Simulation summary

Q: What does LDA give for the (010) surface of VRuO4 (space group P21/c) (9.5 Å film)?
A: The N(E) within ~0.2 eV of E_F is 0.635 states/eV per atom.

Q: What does PBEsol give for orthorhombic Ir₂Se₃ (space group Pbcn, orthorhombic)?
A: The bulk elastic modulus is 167 GPa.

Task: estimate the PBE result for a Hf atom occupying a Nb lattice site in tetragonal CrNbP₂W₂ (space group P4mm, tetragonal) (1 in 4).
Answer: N(E) within ~0.4 eV of E_F 0.539 states/eV per atom

Q: What does LDA give for tetragonal AsB₂Sb (space group P4̄m2, tetragonal)?
A: The bulk elastic modulus is 123 GPa.

Task: estimate the PBE+D3(BJ) result for an atomically thin sheet of rhombohedral Sb₂Se₃ (1 layer).
Answer: cleavage energy E_cl 0.4 J/m2

Q: What does rev-vdW-DF2 give for the (100) surface of O₂Ti(B) (space group C2/m, monoclinic) (17.6 Å film)?
A: The conduction band minimum below the vacuum level is 5.0 eV.
Experiment gives TiO2 (phase not stated) an electron affinity of 3.9 eV.

Task: estimate the MACE-MPA-0 (machine-learned potential) result for orthorhombic HfO₃Sr (space group Imma, orthorhombic).
Answer: ΔH_f -3.6 eV atom⁻¹
Experimentally, HfO3Sr (monoclinic) has a formation enthalpy of -3.787 eV/atom.

Task: estimate the PBE result for monoclinic Cd₂Ni₃Sn₂(001) surface (space group C2/m, monoclinic) (9.8 Å film).
Answer: work function Φ 4.3 eV